ditungsten nitride in P63/mmc, ε_biax = +1.6% in the (0001) plane by GGA-PBEsol (remark: without LO-TO splitting) → highest-frequency Γ mode without LO–TO splitting 561 1/cm
InBiS2 in R3m by GGA-PBEsol (remark: without LO-TO splitting) → highest-frequency Γ mode without LO–TO splitting 228 1/cm